Calculated properties

L10 NiFe (space group P4/mmm), (110) surface, 14.0 Å film / WC (remark: doubtful: it includes the strain energy of another functional's geometry) / γ$_{surf}$ 2.76 J/m2
CSi$_{2}$(100) slab (space group Imm2), film thickness 4.8 Å / RPBE / γ$_{surf}$ 1.72 J/m2